Computed values

NaAgTeSe₃ in P2₁/m
functional: r2SCAN+rVV10
calculated band gap Eg: 0.45 eV